Relaxed structures from a DFT study of these cases:
- an O vacancy with added F near the interface of Al2O3 on In-terminated InAs(001)
- an O vacancy near the interface of Al2O3 on In-terminated InAs(001)

They can include metastable forms and reference structures, such as a clean host or a free molecule. Learned potentials proposed many of the starting structures, and made any amorphous part.

A periodic cell (Al62As40H2In48O103), relaxed in HSE06:
255
Lattice="12.2171 0 0 0 12.2171 0 -0.1269 -0.2775 28.9809" pbc="T T T"
In 3.265 5.476 0.032
O 10.16 10.024 0.029
In 2.681 0.197 0.336
In 6.309 8.757 0.497
In 6.134 3.04 0.64
In 8.963 6.143 0.559
In 11.944 9.031 0.575
In 9.266 11.822 0.658
As 1.422 4.161 1.471
As 4.487 7.293 1.658
As 1.507 10.556 1.788
As 10.767 1.319 1.908
As 4.441 1.445 1.867
As 7.45 10.561 2.01
As 7.602 4.556 2.127
As 10.659 7.364 2.1
In 3.046 8.921 3.217
In 0.103 5.746 3.265
In 2.9 2.942 3.351
In 9.177 2.881 3.388
In 9.079 8.981 3.434
In 5.933 12.099 3.448
In 5.953 5.99 3.499
In 0.063 12.017 3.45
As 1.574 7.358 4.788
As 7.621 1.322 4.875
As 4.492 4.349 4.928
As 10.767 4.327 4.894
As 4.512 10.407 4.872
As 10.701 10.462 4.899
As 1.552 1.329 4.953
As 7.59 7.441 4.963
In 6.087 2.815 6.422
In 9.172 5.844 6.386
In 0.021 8.859 6.353
In 3.052 11.949 6.436
In 9.145 11.974 6.4
In -0.018 2.789 6.471
In 3.033 5.897 6.45
In 6.083 8.954 6.457
As 10.671 1.242 7.946
As 1.552 4.302 7.941
As 7.661 4.299 7.931
As 10.747 7.316 7.911
As 1.531 10.387 7.917
As 7.654 10.439 7.949
As 4.625 1.218 7.951
As 4.635 7.346 7.956
In 3.074 2.753 9.446
In 9.195 8.844 9.399
In 3.131 8.904 9.426
In 0.008 11.929 9.438
In 9.151 2.744 9.49
In 0.019 5.763 9.487
In 6.127 5.772 9.503
In 6.165 11.936 9.527
As 1.676 7.275 10.88
As 7.747 7.27 10.949
As 10.703 10.379 10.921
As 1.518 1.25 10.969
As 10.78 4.149 11.006
As 4.622 4.183 11.01
As 4.633 10.381 11.015
As 7.684 1.222 11.079
In 0.126 8.829 12.259
In 3.039 5.679 12.509
In 9.268 5.696 12.469
In 6.205 8.767 12.458
In 3.133 12.038 12.463
In 6.019 2.59 12.646
In 9.249 11.871 12.556
In 0.056 2.673 12.695
As 11.021 7.2 13.755
As 1.541 10.404 13.839
As 4.835 7.021 13.935
As 7.729 4.136 13.968
As 7.636 10.365 14.013
As 10.901 0.914 14.238
As 4.41 1.223 14.247
As 1.664 4.165 14.188
In 3.404 8.963 14.788
H 8.29 7.119 14.963
In 9.429 8.769 15.01
In 8.967 2.271 15.317
In 0.135 5.773 15.549
In 6.916 6.012 15.627
In 5.94 11.766 15.597
In 3.79 3.492 15.924
In 0.137 11.33 15.853
O 7.306 1.151 15.982
O 4.714 9.935 16.085
O 11 9.763 16.198
O 10.898 5.277 16.809
O 6.644 7.78 16.759
O 1.297 6.875 17.023
Al 5.161 8.612 17.162
O 1.237 0.23 17.291
O 8.913 2.695 17.337
O 4.049 7.319 17.333
O 9.46 7.796 17.379
O 8.539 9.978 17.443
O 2.347 2.786 17.497
O 8.029 5.306 17.5
O 1.34 9.858 17.48
Al 9.648 6.054 17.619
Al 7.18 1.336 17.731
O 11.425 1.893 17.79
Al 10.417 9.358 17.791
O 5.985 0.013 17.885
Al 7.811 8.427 17.851
Al 0.889 1.831 17.982
Al 2.749 6.43 17.972
Al 0.984 8.293 18.056
Al 8.111 3.797 18.419
Al 1.816 11.238 18.426
O 5.868 9.539 18.522
O 8.565 0.62 18.59
O 6.63 2.806 18.644
Al 9.951 1.876 18.675
Al 8.688 11.152 18.7
O 10.449 10.86 18.812
O 11.651 8.494 18.883
Al 5.113 11.134 18.904
O 3.433 11.239 18.908
Al 2.774 3.255 19.134
O 2.489 5.045 19.128
O 2.225 7.682 19.233
O 5.534 5.142 19.414
O 9.728 5.967 19.388
O 7.513 7.694 19.457
O 1.432 2.255 19.738
O 9.067 3.13 19.797
O 0.787 11.626 19.929
Al 5.765 3.55 20.026
Al 6.206 6.557 20.007
O 8.004 10.244 20.001
O 4.159 2.735 20.145
Al 11.209 11.632 20.181
O 10.591 1.047 20.299
O 11.419 3.559 20.274
O 0.047 6.292 20.327
Al 6.497 9.213 20.303
Al 10.91 5.157 20.406
O 5.124 7.907 20.358
Al 3.395 8.027 20.505
Al 1.684 5.689 20.616
Al 11.506 7.947 20.588
O 5.503 10.772 20.715
Al 8.86 6.762 20.773
O 9.778 8.25 21.009
Al 0.49 2.841 21.212
Al 10.001 2.473 21.273
O 7.307 6.19 21.343
O 2.901 9.509 21.268
Al 1.56 -0.003 21.439
O 2.921 6.624 21.472
Al 8.887 9.818 21.488
O 10.578 10.626 21.533
O 3.315 0.122 21.587
O 5.902 1.142 21.64
O 6.647 3.645 21.572
Al 4.186 1.705 21.658
O 1.497 4.28 21.698
O 9.983 5.667 21.81
Al 4.063 10.703 21.901
O 0.232 8.373 21.967
O 7.278 8.898 22.004
O 0.951 1.413 22.197
O 8.254 11.278 22.349
Al 6.574 11.824 22.273
O 8.758 1.812 22.403
Al 1.611 9.418 22.533
O 0.815 11.007 22.487
Al 7.03 2.247 22.596
O 11.223 2.846 22.584
Al 6.974 5.21 22.761
Al 3.894 6.478 22.944
O 3.822 2.711 22.99
O 5.149 5.231 22.956
O 4.74 7.961 23.149
Al 11.396 10.84 23.11
O 5.335 10.98 23.146
Al 6.441 8.2 23.429
Al 8.954 0.292 23.48
O 8.442 4.511 23.52
Al 1.307 4.663 23.451
O -0.041 5.74 23.464
O 10.82 0.269 23.557
Al -0.099 1.666 23.647
Al 10.246 5.31 23.584
O 2.989 10.457 23.619
O 7.116 0.668 23.781
Al -0.055 7.584 23.81
O 1.741 8.299 23.849
Al 4.747 3.799 23.922
O 2.717 5.636 24.05
O 7.101 6.664 24.04
O 6.36 2.985 24.162
O 11.483 9.456 24.191
O 0.936 3.206 24.339
O 10.338 6.971 24.294
Al 4.256 11.349 24.449
O 4.488 0.726 25.043
O 6.517 9.136 24.999
O 8.885 11.393 24.962
Al 8.29 3.708 25.1
Al 2.647 9.237 25.073
O 0.645 0.925 25.254
Al 6.468 1.346 25.337
O 10.05 4.227 25.262
O 4.479 4.619 25.537
Al 7.461 10.504 25.575
Al 3.341 6.008 25.719
O 0.315 7.584 25.683
Al 7.27 6.469 25.829
O 3.546 7.802 25.768
O 4.188 10.207 25.798
O 8.161 2.073 25.865
Al 1.268 2.5 25.908
Al 11.963 9.341 25.928
Al 10.415 6.995 26.039
O 1.414 10.192 26.033
O 7.225 4.686 26.175
Al 5.164 8.496 26.226
O 6.429 11.789 26.226
O 11.366 10.993 26.432
Al 0.677 11.825 26.447
O 8.718 7.161 26.517
Al 4.073 1.444 26.604
O 5.821 6.947 26.643
Al 9.68 11.23 26.557
O 5.606 2.315 26.655
O 2.755 2.458 26.698
Al 5.629 4.101 26.773
Al 10.869 4.082 26.815
O 10.7 8.515 26.934
O 0.152 3.187 27.046
O 11.364 5.767 27.019
O 8.419 10.008 26.955
O 2.256 5.705 27.069
Al 5.089 11.046 27.125
Al 0.716 6.649 27.158
Al 8.692 1.839 27.59
O 4.014 0.04 27.729
O 9.45 0.251 27.725
Al 9.098 8.618 27.8
O 5.477 9.473 27.758
O 10.037 2.938 27.884
O 0.964 0.415 28.012
H 9.121 5.087 28.055
O 4.984 4.277 28.403
O 0.916 7.632 28.523
O 7.48 1.692 28.784
In 11.921 2.115 28.831
O 8.034 7.756 28.965

A periodic cell (Al62As40H2In48O103), relaxed in HSE06:
255
Lattice="12.2171 0 0 0 12.2171 0 -0.1269 -0.2775 28.9809" pbc="T T T"
In 3.307 5.485 0.034
O 10.166 10.027 0.019
In 2.715 0.207 0.327
In 6.323 8.783 0.52
In 6.164 3.06 0.646
In 8.955 6.159 0.588
In 11.958 9.029 0.551
In 9.283 11.827 0.66
As 1.409 4.217 1.459
As 4.465 7.348 1.662
As 1.479 10.601 1.784
As 10.748 1.367 1.902
As 4.426 1.509 1.867
As 7.433 10.62 2.012
As 10.636 7.426 2.114
As 7.564 4.611 2.163
In 3.011 8.985 3.227
In 2.875 3.015 3.346
In 0.085 5.813 3.267
In 9.162 2.942 3.397
In 9.061 9.054 3.447
In 5.909 6.064 3.519
In 0.035 12.078 3.451
In 5.91 12.167 3.45
As 1.513 7.455 4.809
As 1.496 1.431 4.947
As 7.569 1.419 4.888
As 10.722 4.426 4.902
As 4.459 10.507 4.878
As 10.643 10.569 4.922
As 4.42 4.453 4.951
As 7.527 7.551 4.967
In 6.032 2.932 6.429
In 9.11 5.962 6.374
In 12.167 8.965 6.377
In 2.993 12.068 6.433
In 9.081 12.086 6.43
In 12.156 2.9 6.481
In 2.967 6.016 6.484
In 6.03 9.075 6.473
As 7.582 4.457 7.933
As 10.614 7.47 7.932
As 1.453 10.528 7.916
As 4.527 1.375 7.955
As 10.596 1.388 7.962
As 1.446 4.456 7.978
As 4.559 7.497 7.981
As 7.554 10.59 7.99
In 3.051 9.075 9.442
In 12.131 12.054 9.441
In 2.997 2.927 9.466
In 9.084 2.928 9.487
In 6.059 5.936 9.525
In 12.089 5.923 9.503
In 9.066 8.99 9.461
In 6.041 12.109 9.549
As 1.523 7.473 10.842
As 10.603 10.534 10.95
As 1.419 1.41 10.953
As 7.552 1.463 11.047
As 4.531 4.378 11.037
As 7.586 7.46 11.046
As 10.614 4.37 11.083
As 4.502 10.583 11.059
In 0.057 9.023 12.322
In 2.916 5.928 12.445
In 2.971 -0.006 12.516
In 9.096 12.096 12.467
In 12.16 2.833 12.635
In 9.107 5.923 12.613
In 6.005 8.96 12.561
In 6.022 2.898 12.695
As 10.941 7.408 13.819
As 1.296 10.729 13.916
As 4.341 7.461 13.998
As 7.544 10.6 13.95
As 1.577 4.337 14.092
As 10.623 1.24 14.171
As 4.437 1.348 14.228
As 7.442 4.575 14.205
In 9.348 9.069 15.023
In 8.713 2.596 15.317
In 2.911 9.324 15.302
In 0.054 5.874 15.527
H 8.322 7.736 15.552
In 3.543 3.422 15.706
In 5.892 11.827 15.653
In 5.497 5.814 15.823
In 11.936 11.775 15.81
O 7.175 1.304 15.98
O 11.016 9.916 16.239
O 4.699 9.957 16.155
O 10.956 5.034 16.755
O 6.511 7.515 16.778
O 1.335 6.777 17.061
O 1.259 0.113 17.195
Al 5.181 8.577 17.171
O 4.092 7.164 17.251
O 8.943 2.628 17.368
O 2.415 2.692 17.429
O 1.8 9.64 17.385
O 8.548 9.693 17.39
O 9.778 7.599 17.514
Al 8.011 7.975 17.55
Al 7.239 1.292 17.735
O 11.466 1.644 17.687
Al 9.821 5.848 17.708
O 8.165 5.259 17.795
Al 10.519 9.226 17.793
O 6.066 -0.064 17.887
Al 0.941 1.706 17.946
Al 2.802 6.289 17.969
Al 1.168 8.207 18.099
Al 1.906 11.151 18.316
O 8.647 0.45 18.434
Al 8.187 3.702 18.525
Al 9.995 1.718 18.624
O 5.71 9.491 18.565
Al 8.673 10.96 18.579
O 6.693 2.714 18.706
O 10.432 10.715 18.794
O 11.877 8.539 18.91
Al 5.123 11.119 18.934
O 3.462 11.427 18.901
Al 2.841 3.128 19.096
O 2.552 4.907 19.103
O 2.393 7.543 19.239
O 7.588 7.629 19.309
O 5.526 5.055 19.394
O 9.985 5.893 19.463
O 1.484 2.136 19.664
O 9.153 2.945 19.815
O 0.833 11.484 19.826
Al 6.351 6.447 19.877
Al 5.793 3.479 20.038
O 8.009 10.205 19.969
O 4.199 2.633 20.133
Al 11.247 11.492 20.122
O 10.674 0.924 20.238
O 11.527 3.482 20.217
Al 6.566 9.104 20.189
O 5.252 7.76 20.346
O 0.202 6.241 20.358
Al 11.095 5.082 20.517
Al 3.542 7.908 20.532
Al 1.811 5.585 20.613
Al 11.6 7.883 20.572
Al 8.999 6.664 20.747
O 5.556 10.713 20.729
O 9.859 8.186 20.949
Al 10.078 2.325 21.248
Al 0.561 2.736 21.179
O 7.434 6.067 21.238
O 2.988 9.401 21.246
Al 1.626 -0.119 21.34
Al 8.924 9.742 21.429
O 3.029 6.511 21.48
O 10.623 10.537 21.501
O 3.372 0.024 21.587
O 5.961 1.063 21.622
O 6.706 3.567 21.564
Al 4.241 1.606 21.656
O 1.563 4.181 21.686
O 10.1 5.61 21.861
O 7.346 8.801 21.938
Al 4.127 10.609 21.912
O 0.278 8.299 21.985
O 1.038 1.298 22.132
Al 6.619 11.719 22.223
O 8.304 11.182 22.342
O 8.827 1.718 22.391
O 0.875 10.909 22.409
O 11.316 2.72 22.52
Al 1.681 9.328 22.512
Al 7.094 2.157 22.582
Al 7.058 5.155 22.703
O 3.903 2.645 22.97
O 5.243 5.163 22.956
Al 3.987 6.398 22.954
O 4.803 7.902 23.125
Al 11.461 10.749 23.062
O 5.393 10.91 23.155
Al 1.378 4.586 23.443
Al 6.51 8.154 23.383
Al 9.011 0.202 23.458
O 10.892 0.176 23.517
O 8.497 4.449 23.5
O 0.03 5.665 23.5
Al -0.009 1.552 23.598
Al 10.299 5.263 23.624
O 3.038 10.383 23.603
O 7.17 0.593 23.765
Al 0.006 7.523 23.821
Al 4.827 3.729 23.911
O 1.792 8.232 23.85
O 2.787 5.569 24.042
O 7.19 6.622 23.984
O 6.434 2.908 24.156
O 11.54 9.405 24.191
O 1.007 3.11 24.298
O 10.405 6.924 24.316
Al 4.295 11.298 24.434
O 4.527 0.672 25.035
O 6.574 9.084 24.967
O 8.943 11.351 24.959
Al 8.322 3.645 25.073
Al 2.684 9.184 25.072
O 0.707 0.845 25.227
O 10.093 4.178 25.244
Al 6.524 1.287 25.321
O 4.527 4.551 25.521
Al 7.506 10.462 25.543
Al 3.403 5.956 25.715
O 0.362 7.552 25.703
Al 7.324 6.422 25.782
O 3.59 7.755 25.757
O 4.228 10.159 25.785
O 8.208 2.024 25.862
Al 1.318 2.425 25.881
Al 11.998 9.301 25.929
O 1.454 10.146 26.035
O 7.276 4.64 26.15
Al 10.457 6.958 26.06
Al 5.216 8.445 26.191
O 6.473 11.741 26.212
O 11.401 10.948 26.449
Al 0.716 11.774 26.446
O 8.754 7.118 26.517
Al 4.126 1.395 26.597
O 5.655 2.269 26.643
O 5.855 6.88 26.57
Al 9.713 11.198 26.565
O 2.795 2.391 26.693
Al 10.925 4.036 26.787
Al 5.68 4.059 26.761
O 8.45 9.972 26.935
O 0.198 3.129 27.005
O 11.409 5.719 27.019
O 10.739 8.474 26.96
O 2.307 5.678 27.067
Al 5.13 10.995 27.108
Al 0.761 6.612 27.17
Al 8.726 1.825 27.588
O 4.067 -0.008 27.733
O 9.466 0.228 27.723
O 5.524 9.418 27.73
Al 9.115 8.594 27.797
O 10.08 2.919 27.867
O 0.989 0.392 28.002
H 9.157 5.055 28.123
O 5.019 4.268 28.383
O 0.937 7.582 28.552
O 7.524 1.725 28.798
In 11.953 2.104 28.818
O 8.029 7.759 28.958

A periodic cell (Al62As40FH2In48O103, charge -1), relaxed in r2SCAN:
256
Lattice="12.2171 0 0 0 12.2171 0 -0.1269 -0.2775 28.9809" pbc="T T T"
In 3.254 5.451 0.013
In 2.662 0.172 0.33
In 8.959 6.121 0.525
In 6.299 8.735 0.482
In 11.932 9.041 0.501
In 6.135 2.977 0.597
In 9.215 11.841 0.633
As 1.406 4.147 1.444
As 4.472 7.28 1.635
As 1.489 10.537 1.774
As 10.761 1.292 1.91
As 4.426 1.436 1.854
As 10.668 7.362 2.045
As 7.429 10.554 1.99
As 7.595 4.527 2.079
In 0.114 5.758 3.235
In 3.051 8.923 3.205
In 2.904 2.965 3.332
In 9.197 2.893 3.371
In 9.093 8.985 3.391
In 5.938 12.111 3.44
In 5.966 5.99 3.466
In 0.069 12.012 3.452
As 1.578 7.366 4.778
As 1.563 1.348 4.934
As 7.632 1.34 4.859
As 4.501 4.368 4.916
As 10.782 4.351 4.877
As 7.594 7.463 4.93
As 4.518 10.419 4.859
As 10.697 10.463 4.89
In 0.031 8.875 6.349
In 6.109 2.844 6.415
In 9.192 5.889 6.36
In 3.074 11.982 6.423
In 9.156 11.999 6.397
In 0.011 2.822 6.462
In 3.049 5.922 6.453
In 6.105 8.984 6.453
As 4.645 1.251 7.942
As 10.693 1.279 7.929
As 7.683 4.356 7.902
As 10.755 7.347 7.912
As 1.546 10.425 7.89
As 1.577 4.324 7.953
As 4.641 7.394 7.954
As 7.666 10.478 7.958
In 9.219 8.89 9.42
In 3.138 8.966 9.432
In 0.033 11.963 9.424
In 3.117 2.782 9.472
In 9.196 2.826 9.462
In 0.035 5.797 9.495
In 6.155 5.829 9.494
In 6.187 11.997 9.549
As 1.662 7.345 10.871
As 10.751 10.43 10.929
As 1.546 1.266 10.977
As 7.723 1.335 11.04
As 4.669 4.238 11.007
As 10.811 4.196 11.036
As 7.75 7.334 10.954
As 4.646 10.437 11.023
In 0.141 8.875 12.329
In 3.126 5.823 12.469
In 9.269 5.76 12.481
In 6.193 8.819 12.505
In 3.118 12.034 12.509
In 9.332 12.026 12.499
In 0.102 2.692 12.709
In 6.193 2.783 12.68
As 10.929 7.313 13.802
As 1.627 10.353 13.944
As 7.667 10.558 13.861
As 4.891 7.049 13.957
As 1.69 4.295 14.114
As 7.777 4.355 14.124
As 4.553 1.263 14.161
As 10.947 0.975 14.286
In 9.333 8.958 15.015
In 3.369 8.813 15.065
In 9.03 2.413 15.338
In 0.085 5.85 15.525
H 8.12 7.792 15.647
In 6.028 11.803 15.586
In 3.738 3.369 15.679
In 0.151 11.276 15.891
O 7.354 1.23 15.957
O 4.931 9.984 15.975
In 6.157 5.354 16.153
O 10.972 9.748 16.241
F 3.264 5.406 16.58
O 10.886 5.041 16.702
O 1.102 6.974 17.042
O 6.336 7.422 17.057
O 3.622 7.914 17.129
O 1.277 0.29 17.249
Al 5.163 8.726 17.195
O 8.948 2.664 17.408
O 2.498 2.814 17.369
O 8.502 9.743 17.445
O 9.661 7.614 17.532
O 1.325 9.956 17.533
O 8.044 5.254 17.595
Al 9.738 5.875 17.619
Al 7.909 8.039 17.604
Al 7.275 1.363 17.716
Al 2.685 6.487 17.765
Al 10.423 9.246 17.839
O 6.042 0.067 17.884
Al 0.971 1.9 17.875
O 11.495 1.976 17.887
Al 1.012 8.374 18.104
O 8.632 0.531 18.524
Al 8.2 3.77 18.537
Al 1.817 11.345 18.459
O 5.763 9.64 18.557
Al 8.646 11.039 18.613
Al 9.994 1.806 18.734
O 6.701 2.792 18.695
O 10.414 10.802 18.791
Al 5.115 11.248 18.933
O 3.436 11.434 18.935
Al 2.91 3.352 19.005
O 11.712 8.549 18.968
O 2.501 5.092 19.06
O 2.222 7.63 19.245
O 5.52 5.129 19.336
O 9.773 5.78 19.399
O 7.566 7.671 19.381
O 1.576 2.309 19.591
O 9.149 3.075 19.871
Al 6.247 6.551 19.899
O 0.759 11.67 19.947
Al 5.794 3.557 20.02
O 7.986 10.265 20.001
O 4.193 2.752 20.106
Al 6.513 9.208 20.21
Al 11.165 11.579 20.171
O 0.049 6.249 20.339
O 5.143 7.883 20.282
O 10.586 1.001 20.356
O 11.468 3.471 20.542
Al 10.949 5.087 20.496
Al 1.745 5.766 20.532
Al 3.421 8.038 20.479
Al 11.515 7.916 20.606
Al 8.881 6.687 20.729
O 5.505 10.822 20.738
Al 0.771 2.874 21.036
O 9.778 8.187 20.988
O 2.9 9.523 21.24
O 7.306 6.134 21.27
Al 10.031 2.447 21.386
Al 1.476 0.032 21.49
O 2.962 6.647 21.466
Al 8.869 9.772 21.466
O 10.56 10.572 21.532
O 3.237 0.167 21.622
Al 4.173 1.724 21.633
O 6.646 3.626 21.572
O 1.637 4.302 21.623
O 5.866 1.134 21.655
O 9.958 5.598 21.834
O 7.264 8.854 21.944
Al 4.035 10.739 21.888
O 0.245 8.353 21.968
O 0.773 1.504 22.138
Al 6.552 11.786 22.239
O 8.703 1.719 22.356
O 8.226 11.204 22.381
Al 1.607 9.416 22.527
O 0.782 11.013 22.514
Al 7.012 2.224 22.61
Al 7 5.192 22.73
O 3.749 2.745 22.946
Al 3.933 6.478 22.924
O 10.885 3.044 22.971
O 5.175 5.218 22.957
O 4.753 7.97 23.143
Al 11.353 10.824 23.117
O 5.303 10.985 23.15
Al 1.408 4.643 23.393
O 0.051 5.692 23.372
Al 6.46 8.193 23.392
Al 8.921 0.255 23.468
O 10.789 0.279 23.52
O 8.391 4.395 23.532
Al 10.337 5.033 23.55
O 2.959 10.459 23.606
Al 11.994 1.778 23.673
O 7.095 0.627 23.792
Al -0.046 7.498 23.783
O 1.748 8.282 23.833
Al 4.716 3.788 23.907
O 2.77 5.634 24.032
O 7.134 6.652 23.992
O 6.269 2.906 24.173
O 11.442 9.415 24.176
O 0.984 3.215 24.314
O 10.399 6.79 24.277
Al 4.222 11.354 24.443
O 6.523 9.124 24.97
O 8.891 11.381 24.962
O 4.445 0.731 25.052
Al 8.296 3.679 25.139
Al 2.64 9.221 25.06
O 0.583 0.951 25.244
Al 6.433 1.328 25.331
O 10.011 4.213 25.358
O 4.459 4.577 25.541
Al 7.452 10.503 25.547
Al 3.359 5.999 25.712
O 0.334 7.551 25.663
Al 7.267 6.442 25.781
O 3.534 7.795 25.77
O 4.182 10.196 25.781
O 8.13 2.049 25.892
Al 1.255 2.51 25.9
Al 11.957 9.303 25.897
Al 10.405 6.926 26.009
O 1.406 10.183 26.003
O 7.202 4.665 26.168
Al 5.163 8.483 26.189
O 6.412 11.777 26.222
O 11.36 10.953 26.407
Al 0.654 11.816 26.409
O 8.705 7.143 26.482
Al 4.049 1.433 26.627
O 5.805 6.918 26.583
Al 9.679 11.198 26.553
O 5.596 2.283 26.706
O 2.726 2.444 26.732
Al 5.615 4.077 26.77
Al 10.84 4.078 26.892
O 10.697 8.466 26.912
O 8.396 9.992 26.939
O 0.124 3.167 27.046
O 2.254 5.674 27.047
O 11.371 5.756 27.059
Al 0.727 6.634 27.146
Al 5.079 11.023 27.12
Al 8.69 1.802 27.6
O 3.999 0.012 27.732
O 9.501 0.242 27.704
O 5.477 9.444 27.734
Al 9.085 8.593 27.76
O 0.945 0.38 27.99
O 10.009 2.921 27.953
H 9.1 5.084 28.002
O 4.99 4.272 28.405
O 0.954 7.64 28.5
O 7.502 1.558 28.821
In 11.91 2.055 28.821
O 8.027 7.738 28.937
O 10.01 9.757 28.964
